α-PbO2 (space group Pbcn), (010) surface, 14.8 Å film
functional: r²SCAN
valence band maximum below the vacuum level: 7.59 eV